compound & case & functional & remark & result \\
\hline
SiO$_{2}$ (amorphous, dried, strained exposed Si, 1.4 free OH/nm²) & reaction Hf(NMe2)4 → HfC4H12N2* + C2H6N* + C2H6N* (Hf(NMe2)4 = tetrakis(dimethylamido)hafnium) at a full inhibitor layer of butanethiol (bound by BuSH → C4H9S* + H*; 0.7 per nm²), 1.45 nm² cell & r2SCAN+rVV10 & an unconfirmed saddle; one patch of a glass that a learned potential made; the slab has a lower form & Bader charge of the reacting O atom at the transition state -1.62 e; Bader charge of the reacting Hf atom at the transition state 2.48 e \\
amorphous HfO$_{2}$ surface bearing 6.7 OH groups per nm² & reaction O-H* + HfCp(NMe2)3 → O-Hf(C5H5)(NMe2)2* + HNMe2 (HfCp(NMe2)3 = (cyclopentadienyl)tris(dimethylamido)hafnium) at a full inhibitor layer of acetylacetone (enol) (bound by Hacac + OH* → C5H7O2* + H2O; 3.3 per nm²), 1.19 nm² cell & r2SCAN+rVV10 & a surface atom is drawn up, over an unknown barrier; an unconfirmed saddle; one patch of a glass that a learned potential made & Bader charge of the reacting O atom at the transition state -1.30 e; Bader charge of the reacting H atom at the transition state 0.59 e; Bader charge of the reacting Hf atom at the transition state 2.40 e; Bader charge of the reacting N atom at the transition state -1.24 e \\
amorphous Al$_{2}$O$_{3}$ surface bearing 7.2 OH groups per nm² & reaction O-H* + MoO2Cl2 → O-MoO2Cl* + HCl at a full inhibitor layer of iodoethane (bound by EtI + H* → C2H5* + HI; 4.5 per nm²), 1.11 nm² cell & r2SCAN+rVV10 & an unconfirmed saddle; one patch of a glass that a learned potential made; the slab has a lower form & Bader charge of the reacting O atom at the transition state -1.49 e; Bader charge of the reacting H atom at the transition state 0.51 e; Bader charge of the reacting Mo atom at the transition state 2.58 e; Bader charge of the reacting Cl atom at the transition state -0.63 e \\
Cu native-oxide surrogate, Cu$_{2}$O(100) with 5.6 bridging OH per square nanometer & reaction O-H* + Mo(cht)(CO)3 → O-Mo(CO)3(cht·H)* (Mo(cht)(CO)3 = tricarbonyl(cycloheptatriene)molybdenum), 1.43 nm² cell & r2SCAN+rVV10 & - & Bader charge of the reacting O atom at the transition state -1.13 e; Bader charge of the reacting H atom at the transition state 0.37 e; Bader charge of the reacting Mo atom at the transition state 1.52 e; Bader charge of the reacting C atom at the transition state -0.13 e \\
amorphous WO3 with 4.1 OH per nm² (a model of tungsten's native oxide) & reaction Ru(tmm)(CO)3 → Ru(tmm)(CO)2* + CO (Ru(tmm)(CO)3 = tricarbonyl(trimethylenemethane)ruthenium), 1.46 nm² cell & r2SCAN+rVV10 & one patch of a glass that a learned potential made & Bader charge of the reacting O atom at the transition state -0.91 e; Bader charge of the reacting Ru atom at the transition state 0.91 e; Bader charge of the reacting C atom at the transition state 1.14 e \\
amorphous InGaZnO$_{4}$ surface bearing 6.9 OH groups per nm² & reaction HfCl4 → HfCl3* + Cl*, 1.16 nm² cell & r2SCAN+rVV10 & an unconfirmed saddle; one patch of a glass that a learned potential made; other bonds change too; the slab has a lower form & Bader charge of the reacting O atom at the transition state -1.32 e; Bader charge of the reacting Ga atom at the transition state 1.91 e; Bader charge of the reacting Hf atom at the transition state 2.56 e; Bader charge of the reacting Cl atom at the transition state -0.66 e \\
amorphous TiO$_{2}$ surface bearing 4.1 OH groups per nm² & reaction Ru(tmm)(CO)3 → Ru(tmm)(CO)2* + CO (Ru(tmm)(CO)3 = tricarbonyl(trimethylenemethane)ruthenium) at a full inhibitor layer of pyridine (bound by pyridine + H* → C5H6N*; 1.4 per nm²), 1.46 nm² cell & r2SCAN+rVV10 & an unconfirmed saddle; one patch of a glass that a learned potential made; the reference layer relaxed to a lower form & Bader charge of the reacting O atom at the transition state -1.18 e; Bader charge of the reacting Ru atom at the transition state 0.89 e; Bader charge of the reacting C atom at the transition state 1.17 e \\
amorphous Ta$_{2}$O$_{5}$ surface bearing 4.7 OH groups per nm² & reaction O-H* + Hf(MeCp)2Me2 → O-Hf(MeCp)2Me* + CH4 (Hf(MeCp)2Me2 = dimethylbis(methylcyclopentadienyl)hafnium), 1.27 nm² cell & r2SCAN+rVV10 & one patch of a glass that a learned potential made; the saddle covers only part of the step; the slab has a lower form & Bader charge of the reacting O atom at the transition state -1.15 e; Bader charge of the reacting H atom at the transition state 0.50 e; Bader charge of the reacting Hf atom at the transition state 2.17 e; Bader charge of the reacting C atom at the transition state -0.51 e \\